First-principles data

[PBE0-D3(BJ)//ωB97X-D3(BJ)] abstraction reaction Zn(C2H5)2 + CH3 → Zn(CH3CH)(C2H5) + CH4 in the gas phase (remark: the same calculation in ωB97M-V missed its lab check on activation energies): activation enthalpy at 298 K (from separated reactants, doublet path) = 25.9 kJ/mol
[PW6B95-D3(BJ)//ωB97X-D3(BJ)] the gas-phase silylation Rh(EtCp)(CO)2 + SiH4 → Rh(SiH3)(CO)2 + EtCpH, EtCpH: 1-ethylcyclopentadiene (remark: not checked against measurements; part of the path wasn't followed, so the barrier may be higher): activation enthalpy at 298 K (from separated reactants, singlet path) = 135.8 kJ/mol
[r²SCAN-D4//PBE0-D3(BJ)] the gas-phase reaction SiH2(NMe2)2 + H2O → SiH(NMe2)2(OH) + H2 (remark: not checked against measurements; the barrier from the reactants' complex may be much higher): activation enthalpy at 298 K (one step, from separated reactants) = 103.1 kJ/mol
[PW6B95-D3(BJ)//ωB97X-D3(BJ)] gas-phase reaction C6H5NH2 + cyclo[OSiH2OSiH2OSiH2OSiH2] → C6H5NHSiH2OSiH2OSiH2OSiH2OH, second reactant: a molecular model of a siloxane ring of four Si; surface modeled: silica (remark: not checked against measurements): activation enthalpy at 298 K (from separated reactants, singlet path) = 122.0 kJ/mol
[PW6B95-D3(BJ)//ωB97X-D3(BJ)] the gas-phase abstraction Ru(CH3)Cp(CO)2 + H → Ru(CH2)Cp(CO)2 + H2 (remark: the same calculation in ωB97M-V missed its lab check on activation energies): activation enthalpy at 298 K (from separated reactants, doublet path) = 16.8 kJ/mol
[PBE0-D3(BJ)//ωB97X-D3(BJ)] gas-phase oxidative addition WCp2 + H2O → WHCp2(OH) (remark: the same calculation in ωB97M-V missed its lab check on activation energies; strong spin-orbit coupling is left out): activation enthalpy at 298 K (from separated reactants, triplet path) = 120.5 kJ/mol
[PBE0-D3(BJ)//ωB97M-V] gas-phase reaction Ir(thd)(cod) + H2 → IrH(cod) + Hthd, cod: 1,5-cyclooctadiene, thd: 2,2,6,6-tetramethyl-3,5-heptanedionato (remark: not checked against measurements; the saddle lies below the separated products; oxidative addition wasn't searched): activation enthalpy at 298 K (one step, from separated reactants) = 101.3 kJ/mol
[r²SCAN-D4//ωB97X-D3(BJ)] gas-phase reaction CoCp(CO) + Si(OH)(NH2)3 → CoH(OSi(NH2)3)Cp(CO), second reactant: a molecular model of a silanol on nitride; surface modeled: silicon nitride (remark: not checked against measurements): activation enthalpy at 298 K (from separated reactants, triplet path) = 80.6 kJ/mol
[PBE0-D3(BJ)//ωB97X-D3(BJ)] homogeneous gas-phase protolytic reaction between SiH(CH3)3 and N2H4 producing Si(CH3)3(NHNH2) and H2 (remark: the same calculation in ωB97M-V missed its lab check on activation energies): activation enthalpy at 298 K (from separated reactants, singlet path) = 151.5 kJ/mol
[ωB97M-V//ωB97X-D3(BJ)] metathesis reaction In(CH3)3 + Si2H6 → InH(CH3)2 + CH3SiH2SiH3 in the gas phase (remark: not checked against measurements): activation enthalpy at 298 K (from separated reactants, singlet path) = 117.5 kJ/mol
[ωB97M-V//PBE0-D3(BJ)] gas-phase reaction OCHNCO → NHCO + CO (remark: this method missed its lab check on main-group barriers): activation enthalpy at 298 K (one step) = 231.1 kJ/mol
[ωB97M(2)//PBE0-D3(BJ)] gas-phase reaction ZrH4 + NH3 → ZrH3(NH2) + H2 (remark: not checked against measurements; the reactants first form a complex; the barrier from the reactants' complex may be much higher): activation enthalpy at 298 K (one step, from separated reactants) = -24.5 kJ/mol
[ωB97M-V//PBE0-D3(BJ)] gas-phase reaction PH2(OMe) → PH3 + HCHO (remark: not checked against measurements): activation enthalpy at 298 K (one step) = 318.6 kJ/mol, Gibbs energy of activation at 298 K and 1 bar (one step) = 321 kJ/mol, Gibbs energy of activation at 500 K and 1 bar (one step) = 322 kJ/mol, Gibbs energy of activation at 700 K and 1 bar (one step) = 323 kJ/mol
[PBE0-D3(BJ)//ωB97X-D3(BJ)] the gas-phase addition MoO2F2 + SiH4 → Mo(SiH3O)(OH)F2 (remark: not checked against measurements): activation enthalpy at 298 K (from separated reactants, singlet path) = 146.4 kJ/mol
[PBE0-D3(BJ)] gas-phase reaction W(NMe2)6 → WH(NMe2)5 + MeN=CH2 (remark: not checked against measurements): activation enthalpy at 298 K (one step) = 247.9 kJ/mol, activation entropy at 298 K and 1 bar (one step) = 17 J/(mol K)
[ωB97M-V//PBE0-D3(BJ)] the gas-phase reaction BCl2(OEt) → BCl2(OH) + C2H4 (remark: not checked against measurements): activation enthalpy at 298 K (one step) = 249.6 kJ/mol, Gibbs energy of activation at 298 K and 1 bar (one step) = 247 kJ/mol, Gibbs energy of activation at 500 K and 1 bar (one step) = 246 kJ/mol, Gibbs energy of activation at 700 K and 1 bar (one step) = 244 kJ/mol